Simulation summary

| Formula | Space group | Case | Method | Remark | Result |
|---|---|---|---|---|---|
| unsaturated bond on a Ga atom bonded to three N atoms, close to the interface of Si3N4 on the polar faces of Al0.25Ga0.75N | - | 0.6 Å into Al0.25Ga0.75N from its metal-face (0001) plane, which forms interface 1 with Si3N4 | DFT-r2SCAN | one site in one model; the defect moves or rebonds away from this site; the same calculation in HSE06 failed its lab check on Si and SiC | transition level above valence band of Al0.25Ga0.75N (+1/-1) 2.01 eV |
| aqueous reaction with reactants HF and SiF(OH)2(CH2SiH3) and products SiH3(CH3) and SiF2(OH)2 | - | undissociated species, c = 1 mol/L, pure H2O as implicit solvent only | PBE0-D3(BJ)/SMD//B3LYP-D4 | checked against only a few measurements; the continuum hydrates HF too weakly | Gibbs energy of reaction at 25 °C -113.0 kJ/mol |
| polar orthorhombic (Pca21) ZrO2 with Cr on 12.5% of the cation sites and compensating vacancies on 3.12% of the O sites | - | zero stress, single Zr28Cr4O62 SQS, homogeneous polarization switching via the tetragonal phase | DFT-r2SCAN | not checked against measurements; the tetragonal structure is distorted | switching barrier 80.5 meV per formula unit; energy of the reversed state relative to the start, with the dopants left in place 34.0 meV per formula unit; spontaneous polarization (half the charge switched along c) 36.2 μC/cm² |
| single Au atom on Se-deficient freestanding monolayer GaSe, one Se atom removed from the top surface | - | - | rev-vdW-DF2 on r2SCAN+rVV10 geometries | the same calculation in r2SCAN+rVV10 missed its lab check | binding energy (at its deepest site, against the free atom, positive if bound) 3.08 eV; energy relative to an adatom on the pristine sheet (at its deepest site) -2.20 eV |
| HfZrO4 | Pc | La on Zr's site, polar orthorhombic phase, Hf and Zr in alternate (001) planes, charge +2, spin 3/2, about C1 symmetry, nucleus: O with 1 Hf at 2.09 Å, 1 O at 2.09 Å, 1 Zr at 2.14 Å and 1 La at 2.32 Å, 5.2 Å from the atom with the most spin | DD-PBE0 on HSE06 geometries | a lower, rearranged state exists; the ground state is unsure; the defect's images may have set the spin's place | isotropic ¹⁷O hyperfine coupling a -18.1 MHz; axial ¹⁷O hyperfine coupling b (A∥ = a + 2b) -28.4 MHz; quadrupole coupling eQVzz/h of ¹⁷O -8.80 MHz; net spin on the atom (in its Voronoi cell) 0.521 electrons |
| clean Si(001)-2×1 at an in-plane strain of −1.5% | - | reaction SiH4(g) → SiH3* + H* (dissociative adsorption) at the two atoms of one dimer (bare Si and bare Si), A = 2.29 nm² per surface cell | HSE06-D3(BJ)//r2SCAN+rVV10 | not checked against measurements | adsorption energy before reaction (negative if bound) -0.52 eV; reaction energy (from the separated reactants to the product) -2.31 eV |
| reaction NH3* + Br* → NH2* + HBr* on Si-terminated TaSi2(10-12) | - | - | harmonic transition-state theory on optB88-vdW//rev-vdW-DF2 | the same calculation in rev-vdW-DF2 missed its lab check on barriers | log10 of the forward rate constant in s⁻¹ (200 °C, per site at unit coverages) 0.7; log10 of the forward rate constant in s⁻¹ (300 °C, per site at unit coverages) 2.9; log10 of the forward rate constant in s⁻¹ (400 °C, per site at unit coverages) 4.4; log10 of the backward rate constant in s⁻¹ (300 °C, per site at unit coverages) 8.1 |
| single gas-phase pair of neutral C and Na atoms | - | lowest state found, E(AB) − E(A) − E(B) | scalar-relativistic Hartree-Fock | not checked against measurements | interaction energy (0.7 Å apart) 67.11 eV; interaction energy (0.8 Å apart) 42.54 eV; interaction energy (0.9 Å apart) 28.72 eV; interaction energy (1 Å apart) 20.45 eV; interaction energy (1.1 Å apart) 14.96 eV; interaction energy (1.2 Å apart) 11.02 eV |
| alpha-Al2O3 | R-3c | Hf on Al's site, charge +1 | PBEsol (partly with r2SCAN force constants) + T-matrix | not checked against measurements; the defect's scattering is probably a little low; a weak resonance can come from the cell's size | resonant phonon-scattering frequency 3.3 THz |
| layered hexagonal (held flat) AlN with Lu on 33.3% of the cation sites | - | clamped to the wurtzite phase's (0001) plane at -1% biaxial strain, one quasi-random Al32Lu16N48 cell | HSE06 on r2SCAN+rVV10 geometries | this method missed its lab check | computed band gap (counting any defect levels) 2.67 eV |
| amorphous InGaZnO4 of low density (4.75 g/cm³) | - | O atom (bonded to 1 In and 2 Zn; 2.97 Å from the defect) at an O vacancy holding one H (charge +1; as H on metal; the missing O was bonded to 1 Ga and 3 Zn; nearest metals Ga at 1.7 Å, Zn at 2.0 Å, Zn at 2.3 Å, Zn at 2.6 Å and Ga at 3.8 Å) | DFT-r2SCAN | such values missed their lab check; a learned potential made the glass | quadrupole coupling C_Q of ¹⁷O 5.55 MHz; field-gradient asymmetry η 0.37 |
| a-In–Ga–Zn–O with cation ratio In:Ga:Zn = 2:1:2 | - | O atom (bonded to 1 In, 1 Ga and 2 Zn; 2.56 Å from the defect) at an O vacancy (charge +2; the missing O was bonded to 2 In, 1 Ga and 1 Zn; nearest metals Ga at 2.1 Å, Zn at 2.4 Å, In at 2.4 Å, In at 2.6 Å and Ga at 3.2 Å) | LAK on r2SCAN geometries | such values missed their lab check; a learned potential made the glass | quadrupole coupling C_Q of ¹⁷O 1.42 MHz |